When IrCo (C2/m, No. 12) is calculated with GGA-PBE, the total magnetic moment per atom is 0.8 μ_B/atom.